Computed values

Within r²SCAN+rVV10, the reaction Si2Cl6 → SiCl3* + SiCl3* (dissociative adsorption; SiCl3 = trichlorosilyl) on bare MgO(100) (1.41 nm² cell) (remark: this method missed its lab check on barriers) is found to have an activation barrier relative to the start of the reaction pathway of 0.69 eV, an apparent activation energy (TS relative to the separated reactants) of 0.19 eV, a reverse barrier (from the adsorbed state) of 1.98 eV and an overall energy barrier (largest rise from any state to a later one) of 0.69 eV. Within HSE06 at r²SCAN's lattice, F at an interstitial site in bixbyite In2O3 (charge 0, C1 symmetry) is found to have an average F–In bond length over 2 bonds to the defect F of 2.145 Å. a vacuum-separated Hf0.5Zr0.5O2 (001) slab containing 6 cation planes and constructed from the non-centrosymmetric orthorhombic structure (space group Pca2_1) (polar axis c, Hf and Zr in alternate planes, 1×2 cell, with 1 × (O²⁻ added on the positive face and O²⁻ taken off on the negative face) per 53 Å² cell) was studied in LDA on r²SCAN+rVV10 geometries (remark: not checked against measurements; it may have no barrier to the lower form; rough, as the bare film leaves this phase; only metastable), where its energy change ΔE on adding charges to the faces of the bare film, per pair (negative if exothermic) equals 2.565 eV. An N atom (bonded to 3 Si of the surface) of reacted NF3 (split into N (on Si) and 3 × F (on Si)) on (2×1)-reconstructed Si(100) surface with each dimer atom capped by one F (coverage 0.85 per nm²) was studied in HSE06 ΔSCF on r²SCAN+rVV10 geometries (remark: other products may be lower), where its N 1s binding energy (referenced to the vacuum level of the adsorbate-free surface, calibrated to one measured line) equals 404.15 eV. subsurface interstitial F under the Si-terminated C49-TiSi2(021) surface (axes a < c < b, 1.2 F atoms/nm², most stable site 2.37 to 4.73 Å deep) was studied in rev-vdW-DF2 (remark: this method missed its lab check on pure metals; the real surface would probably be partly covered by its own adatoms; metastable, as a structure with a displaced host atom lies lower), where its formation energy of absorbed fluorine from HF(g) with ½ H2(g) as byproduct (negative means exothermic) equals 2.66 eV and its energy relative to adsorbed F equals 3.95 eV. The band of the Al-N stretch of N bonded to Al and two C (mixed with the symmetric N-C stretch of CH3 bonded to N; one mode per cell) at the reacting site after the step SiMe3(NMe2) → SiMe3* + NMe2* on bare AlN(10-10) (0.9 nm² cell) was studied in rev-vdW-DF2 (remark: not checked against measurements; the product may have lower forms), where its surface-normal component of the infrared intensity per cell equals 3.4 km/mol. an O vacancy with added H near the interface of SiO2 on Si0.75Ge0.25(001) strained to Si (0.3 Å into the Si0.75Ge0.25 from interface 1) was studied in r2SCAN (remark: one site in one model; the same calculation in HSE06 missed its lab check), where its (+1/0) charge transition level above the VBM of Si0.75Ge0.25 equals 0.34 eV and its (0/-1) charge transition level above the VBM of Si0.75Ge0.25 equals 0.42 eV. CO on Ir(100) was studied in r²SCAN+rVV10//rev-vdW-DF2 (remark: the same calculation in rev-vdW-DF2 missed its lab check on binding energies), where its harmonic ΔG_ads at 200 °C, 10 Pa equals -1.33 eV, its harmonic ΔG_ads at 300 °C, 10 Pa equals -1.11 eV and its harmonic ΔG_ads at 400 °C, 10 Pa equals -0.88 eV. Within LDA, layered hexagonal GaN alloyed with Li and Ti (8.33% and 16.7% of the cation sublattice, respectively), flat layers imposed (stress-free, one quasi-random Ga36Ti8Li4N48 cell) (remark: not checked against measurements) is found to have an a lattice parameter of 3.324 Å and a c of 4.489 Å. One triplet O2 molecule in BSG dielectric containing four boron atoms per 15 silicon atoms (represented by Si30B8O72) (at one cell's bottleneck, in a ring of 6 Si, 2 B and 8 O atoms, centred 2.21 Å from the nearest atom of the undisturbed glass, closest contact O to O 2.47 Å) was studied in rev-vdW-DF2 on r²SCAN+rVV10 geometries (remark: not checked against measurements; the glass is a bond-switching model; the search can miss sites where the gas takes an electron or reacts), where its activation energy for permeation, from the gas phase to the top of the easiest path through the glass equals 0.58 eV and its migration barrier from the lowest-energy site to the highest saddle point on the most favorable path through the glass equals 0.83 eV. Within r2SCAN, an O atom (neighbours Zn at 1.97 Å (which has 4 O), Zn at 1.98 Å (4 O), Zn at 2.02 Å (3 O), Zn at 2.05 Å (4 O); 3.86 Å from the defect) at an O vacancy holding one H (charge 0; as H on metal; the missing O was bonded to 1 Ga and 3 Zn; nearest metals Zn at 1.7 Å, Zn at 2.0 Å, Zn at 2.1 Å, Ga at 2.2 Å and Zn at 3.3 Å) in amorphous Ga-Zn oxide (Ga:Zn = 1:2) (remark: a learned potential made the glass; this form is never the stable one in HSE06) is found to have an atomic s spin population ρs in the PAW sphere of 0.004 electrons and an atomic p spin population (PAW sphere) of 0.034 electrons. Within PBEsol on r²SCAN geometries, W migration by the vacancy mechanism in RhSi (Pnma) (on Rh's site, paired with a vacancy of Rh, axes b < a < c, rich limits set by the pure elements or spontaneous vacancies, ignoring other compounds) (remark: the same calculation in r2SCAN missed its lab check; an upper bound; diffusion in real samples may be far faster) is found to have an activation energy of diffusion with equilibrium vacancies, Rh-rich of 5.40 eV and an activation energy of diffusion with equilibrium vacancies, Si-rich of 3.63 eV. Within DD-r²SCAN, Y-site Zn in cubic Y2O3 (Ia-3, cubic) (on the Y site with 6 O neighbours at a mean 2.28 Å, net spin 1 μB at charge -2 and 0 μB at charge -3) (remark: it has rearranged away from the named sites; one charge is never the lowest (negative U); such barriers missed their lab check, and real ones can be far lower) is found to have a classical barrier to electron trapping by the defect in charge state -2, from configuration-coordinate curves of 0.08 eV and a non-radiative electron-capture barrier by Marcus theory, starting from charge state -2 of 0.07 eV. chromium adatom on free-standing single-layer 1T-PtSe2 was studied in dielectric-dependent range-separated hybrid r²SCAN (remark: the same atoms are lower as another defect; such values missed their lab check), where its (0/+) thermodynamic transition level above the valence band edge equals 1.20 eV, its (0/+) thermodynamic transition level below the conduction band edge equals 1.28 eV, its defect level ε(+1/0) with respect to the vacuum level equals -5.25 eV, its (-/0) thermodynamic transition level above the valence band edge equals 1.91 eV, its (-/0) thermodynamic transition level below the conduction band edge equals 0.56 eV and its defect level ε(0/-1) with respect to the vacuum level equals -4.53 eV. The Cd-Te pair (Cd_Ga–Te_P) in 3C-GaP (charge 0, atom: Te with 3 Ga at 2.60 Å and 1 Cd at 2.78 Å, part of the defect) was studied in HSE06 ΔSCF on r²SCAN geometries (remark: such values missed their lab check, which had only other elements; one k-point can split like atoms by about 0.3 eV), where its Te 3d binding energy minus that of tellurium substituting for phosphorus in charge state +1 equals -0.58 eV. Within r²SCAN with half a core hole, an O atom (neighbours Zn at 1.96 Å (which has 4 O), Zn at 1.99 Å (3 O), Zn at 2.06 Å (4 O), Zn at 2.10 Å (5 O); 2.49 Å from the defect) at an O vacancy (charge 0; the missing O was bonded to 1 Ga and 2 Zn; nearest metals Zn at 1.6 Å, Zn at 1.6 Å, Ga at 1.6 Å, Zn at 3.2 Å and Zn at 3.4 Å) in amorphous Ga-Zn-O with Ga:Zn = 1:5 (remark: such values missed their lab check; a learned potential made the glass) is found to have a shift in the O K-edge absorption threshold with respect to the same atom without the defect of -0.52 eV and an O K-edge XANES centroid shift (same atom, with defect minus without) of -0.26 eV. An O atom (bonded to 3 Ga; 2.50 Å from the defect) at an O vacancy holding one H (charge +1; as H on metal; the missing O was bonded to 3 Ga; nearest metals Ga at 1.7 Å, Ga at 1.9 Å, Ga at 2.8 Å, Ga at 2.9 Å and Ga at 3.2 Å) in amorphous Ga2O3 was studied in r2SCAN (remark: such values missed their lab check; a learned potential made the glass), where its C_Q (e²qQ/h) of ¹⁷O equals 6.01 MHz and its asymmetry parameter of the nuclear quadrupole interaction equals 0.32. An O atom (bonded to 1 In and 3 Zn at 2.02 to 2.23 Å) in amorphous In-Zn-O with In:Zn = 1:5 (defect-free, quenched sample 3) was studied in LAK on r²SCAN geometries (remark: such values missed their lab check; a learned potential made the glass), where its C_Q (e²qQ/h) of ¹⁷O equals 2.56 MHz. Within r²SCAN+rVV10, the reaction O-H* + Zr(NMe2)4 → O-Zr(NMe2)3* + HNMe2 (first ligand exchange) on α-Al2O3(0001) after chlorination, bearing 5.1 terminal Cl and 5.1 bridging OH per nm² (1.37 nm² cell) is found to have a zero-point correction to the reaction barrier measured from an intermediate state of -0.04 eV, a zero-point energy correction to the transition-state energy relative to the separated reactants of 0.07 eV and a change in zero-point energy on adsorption, before reaction of 0.07 eV. substitutional W on an Zn site with added H near the amorphous HfO2/amorphous InGaZn4O7 interface (2.7 Å into the amorphous InGaZn4O7 from interface 1) was studied in HISS (remark: one site in one model; the glass itself may hold the carrier; includes a wider rearrangement of the stack; an unsure charge correction; its depth differs with its charge; not checked against measurements), where its Fermi level above the amorphous InGaZn4O7 VBM at which charge states +5 and +4 have equal formation energy equals 2.75 eV and its Fermi level above the amorphous InGaZn4O7 VBM at which charge states +4 and +2 have equal formation energy equals 3.04 eV. Within PBE0-D3(BJ)//ωB97X-D3(BJ), the initial complex formed between Ir(OH)2F4 and H2O in the gas phase before protolytic cleavage to Ir(OH)3F3 and HF (quartet) (remark: not checked against measurements; strong spin-orbit coupling is left out) is found to have an enthalpy change from the free reactants at 298 K of -54.1 kJ/mol. Within transition-state theory on HSE06-D3(BJ)//r²SCAN+rVV10 with a CCSD(T) cluster correction, the reaction N-H* + PO(OMe)3 → N-PO(OMe)2* + MeOH (first ligand exchange) on β-Si3N4(0001) with NH2 at 6.0 × 10¹⁴ cm⁻² and NH at 6.0 × 10¹⁴ cm⁻² (1.50 nm² cell) (remark: r2SCAN+rVV10 missed its lab check on barriers) is found to have a log10 of the rate constant (s⁻¹) for reaction from the adsorbed state at 100 °C of -12.2, a log10 of the rate constant (s⁻¹) for reaction from the adsorbed state at 200 °C of -7.1, a log10 of the rate constant (s⁻¹) for reaction from the adsorbed state at 300 °C of -3.8 and a log10 of the rate constant (s⁻¹) for reaction from the adsorbed state at 400 °C of -1.4. Within RPBE, Si diffusion along the Σ19 (116)[1-10] symmetric tilt grain boundary in bcc W (remark: the same calculation in r2SCAN missed its lab check) is found to have an E_segr vs the solute in its ground-state site in bulk W (<0 = bound) of -2.05 eV. The band of the Ru-O stretch of O bonded to C and Ru (one mode per cell) at the reacting site after the step CoCp(CO)2 → Co(C5H5)(CO)* + CO* on bare Ru(0001) (1.0 nm² cell) was studied in rev-vdW-DF2 (remark: the product may have lower forms), where its average length of the stretching bonds equals 2.203 Å. Within r2SCAN, B-site Si in HfB2 (hafnium boride) (P6/mmm, hexagonal) (remark: not checked against measurements; may not be converged with the cell's size) is found to have a solution energy of Si relative to bulk Si and bulk B of 2.82 eV. The Ca-Ge pair (Ca_Ga–Ge_Ga) in wurtzite GaN (charge +1, spin 1/2, about C1 symmetry, nucleus: Ga with 4 N at 1.93 to 1.95 Å, 3.37 Å from the atom with the most spin) was studied in r²SCAN on HSE06 geometries, where its CQ(⁶⁹Ga) equals -3.50 MHz and its ∫(ρ↑ − ρ↓) dV over the atom's Voronoi cell equals -0.002 electrons. Within rev-vdW-DF2, an ordered monolayer of the phosphonic acid C12H11O3P (R-PO(OH)2 → RPO3H* + H*, R = biphenyl-4-yl, H* on a surface anion) on bare rutile SnO2(110) (3.11 molecules per nm², 2 per cell) (remark: not checked against measurements; sensitive to the slab's thickness; a proton has passed between the heads, so the equation gives their average form) is found to have a ΔE_rxn per molecule (vs uncoated surface + gas, negative if favourable) of -3.81 eV and an area-normalized reaction energy with respect to the uncoated substrate and the vapor (negative values favorable) of -11.9 eV/nm². the second transition state in the aqueous cleavage of the Si-O bond of Si(CH2OH)(OH)2-OSiH3 (a cluster model of a low-k film or a silane's monolayer) by HF (3 further explicit waters, etchant at 1 mol/L, associative path; at this point: 2 H transfers) was studied in ωB97M-V/SMD//B3LYP-D4, where its Si-O WBO (bond to leaving group) equals 0.43, its IAO charge on the central Si atom equals 1.80 e and its IAO partial charge of the leaving oxygen atom equals -0.92 e. interstitial H near Si3N4-covered polar faces of GaN (5.0 Å into the amorphous Si3N4 from interface 1, the Ga face, (0001), of GaN against Si3N4, bonded to 1 N at charge +1, bonded to 1 Si at charge -1) was studied in HISS (remark: one site in one model; shallow levels aren't counted; its depth differs with its charge), where its energetically favoured charge state with EF at the top of the GaN valence band equals 1 e and its stable charge state for the Fermi level at the GaN conduction band minimum equals -1 e. a Ga vacancy with added 3 H near the interface of amorphous Al2O3 on β-Ga2O3(-201) (2.3 Å into the β-Ga2O3 from interface 1) was studied in HISS (remark: one site in one model; not checked against measurements), where its passivation reaction energy (negative if exothermic) exchanging atoms with H2 molecules (Fermi level at mid-gap of β-Ga2O3) equals -8.64 eV. substitutional As on the Ga site near the interface of HfO2 on GaAs(110) (7.1 Å into the GaAs from interface 2, the lower (110) face of GaAs against HfO2, at a site bonded to 4 As) was studied in HSE06 (remark: one site in one model; one charge is only metastable; this method missed its lab check), where its Fermi level above the amorphous HfO2 VBM at which charge states 0 and -2 have equal formation energy equals 4.65 eV, its Ec − E(0/-2), amorphous HfO2 equals 0.91 eV, its (-1/-2) charge transition level above the VBM of GaAs equals 1.35 eV, its EC − Et (-1/-2, GaAs) equals -0.10 eV, its Fermi level above the amorphous HfO2 VBM at which charge states -1 and -2 have equal formation energy equals 4.54 eV and its Ec − E(-1/-2), amorphous HfO2 equals 1.01 eV. Within harmonic transition-state theory on r²SCAN+rVV10//rev-vdW-DF2, the reaction SiI3OCH(CH3)2* → SiI2OCH(CH3)2* + I* on Si/Ti-terminated Ti5Si3(0001) (remark: the same calculation in rev-vdW-DF2 missed its lab check on barriers; run without spin, with rev-vdW-DF2's change with spin added; the program warned about an electronic state; it probably has a faster way to split) is found to have a log₁₀(k_−1/s⁻¹), reverse step, per site with θ = 1 for each reacting adsorbate, T = 300 °C of -11.0 and a log10 of the reaction probability per gas-surface collision at 300 °C of 0.0.